Task: estimate the DFT-HSE06 result for HoBi2RhO6 in R3, no. 146 (remark: 4f levels left out).
Answer: calculated band gap E_g 2.80 eV

Task: estimate the DFT-r2SCAN result for Ho3InN in Pm-3m (remark: 4f moments left out).
Answer: magnetic moment 0.00 μB per atom

Task: estimate the DFT-r2SCAN result for W(PO4)N in Cc, no. 9.
Answer: formation enthalpy -1.88 eV/atom

Q: What does DFT-r2SCAN give for CaMgNiAl3 in Cmcm, no. 63?
A: The average volume per atom is 18.6 Å³/atom.

Q: What does r2SCAN+D4 give for AtO3H in P212121, no. 19?
A: The formation enthalpy is -0.58 eV/atom.

Task: estimate the DFT-HSE06 result for Na2LiBN2 in I4/mmm, no. 139.
Answer: electronic contribution to the dielectric constant 3.24, lowest zone-center optical phonon frequency 180 cm^-1 and max. Gamma-point phonon frequency (incl. LO/TO splitting) 1794 cm^-1

Task: estimate the r2SCAN+D4 result for Ag3GaBr2Cl4 in P31m, no. 157.
Answer: average volume per atom 30.6 Å³/atom

Task: estimate the DFT-HSE06 result for rock-salt cadmium sulphide in Fm-3m, no. 225.
Answer: calculated minimum direct energy gap 2.77 eV
Experimentally, CdS (P63mc) has a band gap of 2.42 eV (bulk).